Computed values

According to HSE06 on r²SCAN+rVV10 geometries, a slab model of the orthorhombic Pca21 ZrO₂ (101) surface (free-standing, 4 cation layers) (c-axis polarization, 37 Å² cell, 3 H₂O added to each surface, 1 H⁺ relocated from the positively poled to the negatively poled surface) (remark: this method missed its lab check; sensitive to the arrangement of H; the k-mesh can miss a band edge) has a bulk-based ionization potential (IP) of the positive polar face of 6.27 eV and an IP (bulk VBM, P⁻ surface) of 6.60 eV.
According to r²SCAN+rVV10, a free-standing (1̄11) slab of monoclinic (P21/c) HfO₂ with 2 cation layers (H₂O coverage of 4 per 44 Å² on each side) (remark: not checked against measurements; some molecules are loosely bound and turn easily; sensitive to the arrangement of H; the k-mesh can miss a band edge) has a mean IE of the two faces of 5.48 eV, an electron affinity χ (two-surface average) of 0.66 eV and a calculated E_gap (counting any surface states) of 4.82 eV.